SevenNet-0 (machine-learned potential) gives a neutral Ta vacancy (site 1 of 2) in NaSr2Ta3O9 (space group P-3m1) (30-atom cell, μi = μi(pure element)) a formation energy of 4.10 eV.
SCAN gives a neutral Mo-on-Ru antisite defect in Mo3Ru (space group Pm-3n) (32-site supercell, μ_Ru at the Ru-rich limit) (remark: doubtful: it includes the strain energy of another functional's geometry) a formation energy of 0.09 eV.
r²SCAN predicts that neutral interstitial Ga in Sr2Au3Ga6 (space group P31m) (33-atom cell, μi = μi(pure element)) has a formation energy of 0.88 eV.
WC gives a neutral Si-on-Se antisite (site 2 of 2) in Sc4SiSe3 (space group I4/mmm) (32-atom cell, from the pure elements) (remark: doubtful: it includes the strain energy of another functional's geometry) a formation energy of 1.88 eV.
vdW-DF2 gives neutral O in an interstitial position in ordered Ag7Sn0.5Ge0.5 (space group Amm2) (32-atom cell, μi = μi(pure element)) (remark: doubtful: it includes the strain energy of another functional's geometry) a formation energy of -0.11 eV.
r2SCAN+rVV10+SOC predicts that a neutral Se vacancy (next to 2 Mg, 3 Pb and 1 Sn) in MgPb2SnSe4 (space group P-1) (32-atom cell, μi = μi(pure element)) (remark: doubtful: it includes the strain energy of another functional's geometry) has a formation energy of 2.43 eV.
GGA-PBEsol predicts that a neutral Co vacancy in a sheet of cobalt(III) chloride (32-site supercell, μ_Cl at the Cl-rich limit) (remark: doubtful) has a formation energy of 1.30 eV.
r²SCAN gives neutral interstitial La in LaPtAlSi2 (space group I4mm) (45-atom cell, μi = μi(pure element)) a formation energy of 4.39 eV.
MACE-MPA-0 (machine-learned potential) gives a neutral Ta vacancy (11-fold site) in a sheet of Ta2Te3 (30-site supercell, μ_Ta at the Ta-rich limit) a formation energy of 1.07 eV.
PET-MAD-S 1.6 (machine-learned potential) predicts that a neutral Si vacancy (site 3 of 5) in GeSi2 (space group P-4m2) (48-site supercell, μ_Si at the Si-rich limit) has a formation energy of 3.33 eV.
r²SCAN gives a neutral Te vacancy in ordered La2AsTe0.5S0.5 (space group Imma) (32-atom cell, μi = μi(pure element)) a formation energy of 4.26 eV.
PET-OMat-S (machine-learned potential) gives a neutral N vacancy (site 1 of 3) in PbN3Cl (space group P21/m) (40-atom cell, from the pure elements) a formation energy of -0.67 eV.
MACE-MPA-0 (machine-learned potential) predicts that a neutral Ru vacancy in La5Ru2Zn (space group Fmmm) (32-atom cell, from the pure elements) has a formation energy of 1.10 eV.
r2SCAN+D3(BJ) predicts that neutral interstitial H in α-CuP2O4H4 (44-atom cell, μi = μi(pure element)) has a formation energy of 0.48 eV.
r2SCAN+rVV10 predicts that neutral interstitial S in Ga2SSe2 (space group I41md) (50-atom cell, μi = μi(pure element)) has a formation energy of 0.23 eV.
N12 gives a neutral Sn-on-Ga antisite defect (site 1 of 2) in ZnGa2SnN4 (space group I-4) (40-atom cell, μi = μi(pure element)) (remark: doubtful: it includes the strain energy of another functional's geometry) a formation energy of 2.13 eV.